InGaZnO₄ (R3m) containing 3.1×10²¹ cm⁻³ of W_Ga defects (25% of Ga sites), Ga and Zn ordered into separate layers, periodic C1h impurity centers in the neutral charge state, lattice vectors from r2SCAN before doping, SOC off | r2SCAN (remark: not checked against measurements; another form is close in energy, and other methods may prefer it; its carriers are neither clearly free nor bound) | mag. moment/dopant: 2.6 Bohr magnetons | magnetisation projected onto the W atom: 1.80 Bohr magnetons | moment carried by the atoms neighbouring tungsten: 0.17 Bohr magnetons
Nb-doped 2H-MoTe₂ (P63/mmc, 12.5% of Mo sites substituted, 1.6×10²¹ cm⁻³), bulk layered structure, periodically repeated neutral impurities, r2SCAN+rVV10 lattice of the pure host, spin-orbit coupling not included | HSE06 on r2SCAN+rVV10 geometries (remark: not checked against measurements) | mag. moment/dopant: 0.32 Bohr magnetons | magnetisation projected onto the Nb atom: 0.02 Bohr magnetons | moment carried by the atoms neighbouring niobium: 0.02 Bohr magnetons
silicon (space group Fd-3m) with a substitutional nitrogen concentration of 1.5×10²¹ atoms/cm³ (3.12 at.%), ordered neutral dopants, r2SCAN lattice parameters of the pristine host, site symmetry 3m, spin-orbit coupling neglected | LAK on r2SCAN geometries (remark: not checked against measurements; another form is close in energy, and other methods may prefer it) | mag. moment/dopant: 1 Bohr magnetons | magnetisation projected onto the N atom: 0.07 Bohr magnetons | moment carried by the atoms neighbouring nitrogen: 0.25 Bohr magnetons
Se-site-doped 2H-MoSe₂ (P63/mmc) with an atomic ratio N/(Se + N) of 2.08% (6.7×10²⁰ cm⁻³), bulk layered structure, periodically repeated neutral impurities, r2SCAN+rVV10 lattice of the pure host, spin-orbit coupling not included | TASK on r2SCAN+rVV10 geometries (remark: not checked against measurements; its carriers are neither clearly free nor bound) | mag. moment/dopant: 0.60 Bohr magnetons | magnetisation projected onto the N atom: 0.11 Bohr magnetons | moment carried by the atoms neighbouring nitrogen: 0.03 Bohr magnetons
2H-MoSe2 (P63/mmc) with V on 12.5% of the Mo sites (2.0×10²¹ cm⁻³), bulk layered crystal, periodic array of neutral dopants, at the undoped r2SCAN+rVV10 lattice, no spin-orbit coupling | r2SCAN on r2SCAN+rVV10 geometries (remark: not checked against measurements) | mag. moment/dopant: 0.55 Bohr magnetons | magnetisation projected onto the V atom: 0.44 Bohr magnetons | moment carried by the atoms neighbouring vanadium: -0.08 Bohr magnetons
bulk InP (F-43m) in which 1.56% of the indium sites are occupied by tin (impurity density 3.1×10²⁰ cm⁻³), periodic dopant array, charge state q = 0, cell fixed to the undoped r2SCAN+rVV10 lattice, no SOC | TASK on r2SCAN geometries (remark: not checked against measurements; its carriers are neither clearly free nor bound) | mag. moment/dopant: 0.24 Bohr magnetons | magnetisation projected onto the Sn atom: 0.05 Bohr magnetons | moment carried by the atoms neighbouring tin: 0.08 Bohr magnetons
3C-SiC (F-43m) with In on 1.56% of the C sites (7.6×10²⁰ cm⁻³), periodic array of neutral dopants, at the undoped r2SCAN lattice, no spin-orbit coupling | LAK on r2SCAN geometries (remark: not checked against measurements) | mag. moment/dopant: 1 Bohr magnetons | magnetisation projected onto the In atom: 0.30 Bohr magnetons | moment carried by the atoms neighbouring indium: 0.18 Bohr magnetons
SnO₂:W (P42/mnm, 4.17% of the Sn sublattice, [W] = 1.1×10²¹ cm⁻³), periodically repeated neutral dopants, lattice constants fixed at the undoped r2SCAN values, no SOC | r2SCAN (remark: not checked against measurements; dopant states pin the Fermi level, so the carrier count is an estimate) | mag. moment/dopant: 1.25 Bohr magnetons | magnetisation projected onto the W atom: 0.95 Bohr magnetons | moment carried by the atoms neighbouring tungsten: -0.04 Bohr magnetons
P63mc 4H-SiC with 2.78% In occupancy of the C sublattice (1.3×10²¹ cm⁻³), ordered array of neutral impurities on hexagonal (h) sites, 4 nearest-neighbor Si, pure host's r2SCAN lattice, local symmetry 3m, spin-orbit coupling neglected | LAK on r2SCAN geometries (remark: not checked against measurements; another form is close in energy, and other methods may prefer it) | mag. moment/dopant: 0.98 Bohr magnetons | magnetisation projected onto the In atom: 0.28 Bohr magnetons | moment carried by the atoms neighbouring indium: 0.18 Bohr magnetons
SnO₂:Nb (P42/mnm, 4.17% of the Sn sublattice, [Nb] = 1.1×10²¹ cm⁻³), periodically repeated neutral dopants, lattice constants fixed at the undoped r2SCAN values, no SOC | LAK on r2SCAN geometries (remark: not checked against measurements; dopant states pin the Fermi level, so the carrier count is an estimate) | mag. moment/dopant: 0.88 Bohr magnetons | magnetisation projected onto the Nb atom: 0.67 Bohr magnetons | moment carried by the atoms neighbouring niobium: -0.04 Bohr magnetons
S-site-doped 2H-WS₂ (P63/mmc) with an atomic ratio Br/(S + Br) of 1.56% (5.7×10²⁰ cm⁻³), bulk layered structure, periodically repeated neutral impurities, r2SCAN+rVV10 lattice of the pure host, spin-orbit coupling not included | LAK on r2SCAN+rVV10 geometries (remark: not checked against measurements; its carriers are neither clearly free nor bound) | mag. moment/dopant: 0.86 Bohr magnetons | magnetisation projected onto the Br atom: 0.04 Bohr magnetons | moment carried by the atoms neighbouring bromine: 0.58 Bohr magnetons
Ti-doped β-Ga₂O₃ (C2/m, 8.33% of Ga sites substituted, 3.2×10²¹ cm⁻³), neutral dopant in a periodic supercell, site coordinated by 6 O, undoped r2SCAN lattice parameters, without SOC | r2SCAN (remark: not checked against measurements; dopant states pin the Fermi level, so the carrier count is an estimate) | mag. moment/dopant: 0.95 Bohr magnetons | magnetisation projected onto the Ti atom: 0.84 Bohr magnetons | moment carried by the atoms neighbouring titanium: -0.03 Bohr magnetons